Simulation summary

compound	symmetry	case	functional	remark	minimum pitch between two waveguides at 1550 nm [nm]	maximum refractive index over all polarization directions at a wavelength of 1550 nm
Cd1 Cu2 Ge1 S3 Se1	Cm	gap: HSE06, wavelength: 1550, height: 310	an index that was given by hand	with an index that was given by hand	1289	2.90